DFT results

We ran HSE06@PBE on monoclinic AlInB$_{3}$N$_{5}$ (Cm) and found that its calculated E$_{gap}$ is 3.3 eV.
We ran HSE06 on the (11$\bar{2}$0) facet of rhombohedral Al$_{2}$AsBi (R3m) (8.4 Å slab) and found that its VBM depth below vacuum is 5.0 eV.
When ω-Ti is calculated with PBEsol, the unit-cell edge length a is 4.513 Å, the unit cell dimension c is 2.796 Å, the crystallographic density D$_{x}$ is 4.833 g/cm3, the avg. NN distance r$_{NN}$ is 2.669 Å and the minimum interatomic distance is 2.606 Å. In the lab, it shows a = 4.625, c = 2.813 Å (ω). In the lab, Ti (α (hcp), P63/mmc) shows a density of 4.54 g/cm³ (293 K).
When the (010) surface of WMoSi4 (Cmmm) (15.6 Å film) is calculated with r²SCAN+rVV10, the work function φ is 4.7 eV.
When Ga substituting for Si (5-fold site) in ThCoSi3 (I4mm) (1 in 15) is calculated with r2SCAN, the mean density of states in a window of roughly ±0.4 eV centred on E$_{F}$ is 0.354 states/eV per atom.
When substitutional Se on the Cl site ($\mathrm{Se_{Cl}}$) in rhombohedral Mg$_{2}$PCl (R3m) (+1.2% biaxial strain in the (0001) plane (indexed on the ordered cell), 1 in 7) is calculated with PBEsol, the calculated largest spacing between adjacent energy levels near the Fermi level is 0.556 eV and the calculated HOMO-LUMO gap is 0.000 eV.
We ran r2SCAN on a neutral Al vacancy in NbRu2Al (Fm-3m) (32-atom cell) and found that its mean density of states in a window of roughly ±0.4 eV centred on E$_{F}$ is 0.339 states/eV per atom.
When a two-dimensional structure of monoclinic MnNi$_{2}$Cl$_{6}$ (C2/m) (thickness of 2 layers) is calculated with rev-vdW-DF2, the VBM depth below vacuum is 6.3 eV.
When monoclinic ZnSiO$_{3}$ (C2/m) is calculated with PBE (remark: without LO-TO splitting), the highest Γ-point phonon frequency is 884 1/cm.
When orthorhombic ordered In$_{0.5}$Ga$_{0.5}$N (Pmn2$_{1}$) is calculated with r2SCAN, the V/N is 13 Å^3/atom.
When a neutral C vacancy (site 3 of 4) in HfTa2C3 (P2/m) (24-atom cell, from the pure elements) is calculated with LAK (remark: doubtful: it includes the strain energy of another functional's geometry), the defect formation energy is 1.1 eV.
We ran revTPSS on ordered RbK₀.₅Na₀.₅S₃ (Cm) and found that its effective mass of electrons is 0.60 m_0.